First-principles data

Q: What does r2SCAN meta-GGA give for lithium calcium oxide (Li4CaO) (P4/nmm)?
A: The heat of formation is -1.03 eV per atom.

Task: estimate the r2SCAN meta-GGA result for GeInN3Zn (P21).
Answer: heat of formation -0.22 eV per atom

Task: estimate the r²SCAN+rVV10 result for LaZn2AlSi (Imm2).
Answer: heat of formation -0.51 eV per atom

Task: estimate the r2SCAN meta-GGA result for SrLa2ZnO5 (I4/mcm) (no spin).
Answer: heat of formation -3.05 eV per atom

Q: What does r²SCAN+rVV10 give for cesium silver platinum selenide (CsAgPt3Se4) (P6/mmm)?
A: The heat of formation is -0.45 eV per atom.

Task: estimate the r²SCANh result for ScIn3O6 (R-3).
Answer: heat of formation -2.31 eV per atom

Q: What does r2SCAN meta-GGA give for magnesium tantalum nitride (MgTa5N6) (P63/mmc)?
A: The heat of formation is -1.32 eV per atom.

Task: estimate the DFT (PBEsol) result for nickel germanide (Ni3Ge2) (Pmma).
Answer: heat of formation -0.36 eV per atom